DFT results

Formula  Symmetry  Case  Theory  Remark  Result
bare, unpassivated (110) InAs  -  C atom (in C2H6N; bonded to 3 H and N; one of 2 alike) of the adsorbed product of the step Hf(NMe2)4 → Hf(NMe2)3* + NMe2*, adsorbate coverage of 0.64 per nm²  PBEsol ΔSCF on r2SCAN+rVV10 geometries  not checked against measurements; the product may have lower forms  core-level C 1s binding-energy shift relative to C bonded to 3 H and N in gaseous Hf(NMe2)4, a mean over 8 such atoms -1.50 eV
β-Si3N4  -  H_i-C_N complex, N site, CN = 3 (Si), d_avg = 1.73 Å, M = 0 μB (q = +2), 1 μB (q = +1), metastable at q = +1  HSE06  a lower electronic state was found; one charge is never the lowest (negative U); the pair isn't bound at some charges; such values missed their lab check  E(q = +2, Req of q = +1) − E(q = +2, Req of q = +2) 1.41 eV; E(q = +1, Req of q = +2) − E(q = +1, Req of q = +1) 3.32 eV
hydroxylated bixbyite Y2O3(111), with 3.1 bridging OH per nm²  -  reaction O-H* + SiH3(NiPr2) → O-SiH3* + HNiPr2 (first ligand exchange), 1.94 nm² cell  r2SCAN+rVV10  not checked against measurements  E_ads of the unreacted molecule (negative = bound) -1.36 eV; reaction energy after desorption of the gaseous product, relative to the separated reactants -0.19 eV; energy of the separated products relative to the separated reactants, at the best site found -1.02 eV; energy of the adsorbed products relative to the separated reactants, before desorption -0.99 eV; energy cost of desorbing the gaseous product from the surface 0.81 eV
reaction CHCHCHCHCC* + O* → CCHCHCHCC* + OH* on the Rh(100) surface  -  -  rev-vdW-DF2  this method missed its lab check  barrier height from the separately adsorbed reactants 0.90 eV
Si  Fd-3m  sodium interstitial at the extrinsic Frank partial, Burgers vector 1/3⟨111⟩, line along ⟨110⟩, fault plane (111), core structure: 5/7 ring, with every atom fourfold, one defect per 15.4 Å of line  dielectric-dependent r2SCAN hybrid on r2SCAN geometries  the same calculation in r2SCAN missed its lab check  binding energy to the dislocation in charge state +1 (positive = attractive) 1.10 eV
baddeleyite (ZrO2)  -  Rh_Zr defect, charge -3, atom: Rh with 4 O at 1.99 to 2.09 Å and 1 Zr at 2.72 Å, part of the defect  r2SCAN ΔSCF  such values missed their lab check, which had only other elements  ΔEB(Rh 3d) relative to Rh_Zr (q = -1) -3.06 eV; Rh 3d initial-state CLS vs. Rh_Zr (q = -1) -2.78 eV; final-state contribution to the Rh 3d core-level shift relative to Rh on the Zr site in charge state -1 -0.28 eV
gaseous Y(vinyl)3⁻  -  doublet, anion of: trivinylyttrium  ωB97X-D3(BJ)  -  shortest center-to-ligand Y-C distance 2.371 Å; maximum Y–C distance (central atom to ligand) 2.396 Å; θ_min(C–Y–C) 108 deg; θ_max(C–Y–C) 111 deg
oxidation of Si(SiH3)2(OH)-H at its Si-H bond by H2O2 with F⁻ ions in aqueous solution (cluster model of Si)  -  stepwise oxidation mechanism, with 3 additional explicit waters, etchant as a preformed complex at 1 M  PBE0-D3(BJ)/SMD//B3LYP-D4  this method missed its lab check; in ωB97M-V/SMD it lies below a neighboring minimum, so is no barrier from that side  first transition-state free energy with respect to infinitely separated reactants (silicon–oxygen bond formation and hydrogen transfer, 25 °C) 45.7 kJ/mol